Q: What does rev-vdW-DF2 give for an ordered monolayer of the carboxylic acid C12H24O2 (R-COOH → RCOO* + H*, R = undecyl, H* on a surface anion) on uncoated AlN(10-10) substrate (3.24 × 10¹⁴ molecules/cm², 1 per cell) (remark: this kind of calculation missed its lab check; such changes were mostly too negative)?
A: The surface-dipole contribution to the work function change on coating (vacuum-level step, no band bending) is -1.48 eV.